First-principles data

crystal & symmetry & system & method & remark & result \\
\hline
Mg$_2$Y$_3$Au$_2$AgIn & Amm2, no. 38 & (110) slab, 7.7-Å-thick slab & DFT-r2SCAN & - & electronic density of states near the Fermi level (within about 0.2 eV) 0.717 states/eV per atom \\
Ti3In2 & - & (10-11) film, about 8 Å thick ({411} on the underlying cubic axes), with Al for the outermost In & MGGAC & - & electronic density of states near the Fermi level (within about 0.2 eV) 0.615 states/eV per atom; spin polarization near E$_F$ 0.30 %; largest on-site spin moment 1.112 μ_B \\
La$_2$Sc & - & slab model of the (110) surface, thickness ~10 Å, Y replacing the outermost La atoms & DFT-PBEsol & - & electronic density of states near the Fermi level (within about 0.2 eV) 2.083 states/eV per atom \\
Ti$_5$GaSb$_2$ & I4/mcm, no. 140 & (101) slab, 9.2-Å-thick slab & DFT-HSE06 & - & electronic density of states near the Fermi level (within about 0.2 eV) 0.550 states/eV per atom \\
SrPd$_4$Bi$_2$ & - & slab model of the (001) surface, approximately 11 Å thick, indexed in the ordered unit cell, with As on the outermost Bi sites & DFT-PBEsol & - & electronic density of states near the Fermi level (within about 0.2 eV) 0.617 states/eV per atom \\
Ca$_2$BiAs & P4/mmm, no. 123 & (110) slab, 12.5-Å-thick slab & DFT-HSE06 & - & electronic density of states near the Fermi level (within about 0.2 eV) 0.379 states/eV per atom \\
Sc$_5$Si$_2$Te$_2$ & - & slab model of the (001) surface, with a thickness of about 11 Å, orientation given in the ordered crystal's own axes & DFT-r2SCAN & - & electronic density of states near the Fermi level (within about 0.2 eV) 0.915 states/eV per atom \\
ZrTiN & Pmn2$_1$, no. 31 & (100) slab, 7.9-Å-thick slab & DFT (LDA) & - & electronic density of states near the Fermi level (within about 0.2 eV) 0.881 states/eV per atom \\
ScPt4Al3 & R-3m & (11-20) surface, 4.3 Å film & HSE12s & doubtful & electronic density of states near the Fermi level (within about 0.2 eV) 0.438 states/eV per atom \\
BaMg$_2$Ag$_2$Ga$_2$ & R-3m, no. 166 & - & optB88-vdW & - & electronic density of states near the Fermi level (within about 0.2 eV) 0.502 states/eV per atom \\
Ti$_3$Ta$_2$Ru$_4$Co & P4mm, no. 99 & - & DFT (LDA) & - & electronic density of states near the Fermi level (within about 0.2 eV) 0.919 states/eV per atom \\
Mn$_2$Au$_3$Al & P4mm, no. 99 & (110) slab, 9.5-Å-thick slab & MS-PBEl & - & electronic density of states near the Fermi level (within about 0.2 eV) 0.370 states/eV per atom; spin polarization near E$_F$ -13.40 %; largest on-site spin moment 4.232 μ_B \\
Co5Pd3 & P3m1 & - & DFT (LDA) & - & electronic density of states near the Fermi level (within about 0.2 eV) 0.947 states/eV per atom; spin polarization near E$_F$ -59.76 %; largest on-site spin moment 1.734 μ_B \\
Ba$_4$Ag$_2$O & P2$_1$/m, no. 11 & (100) slab, 14.6-Å-thick slab & BEEF-vdW & - & electronic density of states near the Fermi level (within about 0.2 eV) 0.743 states/eV per atom \\
MoNiCu$_2$ & P4mm, no. 99 & (110) slab, 9.1-Å-thick slab & DFT (LDA) & - & electronic density of states near the Fermi level (within about 0.2 eV) 0.811 states/eV per atom \\
Hf2ZrNbN4 & I-4m2 & (100) surface, 9.0 Å film & DFT-r2SCAN & - & electronic density of states near the Fermi level (within about 0.2 eV) 0.316 states/eV per atom \\